Formula	Symmetry	System	Functional	Result
Co1 Fe1 N2	P-4m2, tetragonal	-	r2SCAN meta-GGA	near-Fermi-level density of states (DOS, window half-width ≈ 0.4 eV) 0.599 states/eV per atom; mixing energy relative to CoN and FeN in the F-43m structure -18.42 meV per atom
As1 P2 Pd3 Sr2	Immm, orthorhombic	neutral strontium on the palladium site (site 1 of 4), periodic cell with 32 atoms	BEEF-vdW	near-Fermi-level density of states (DOS, window half-width ≈ 0.4 eV) 0.339 states/eV per atom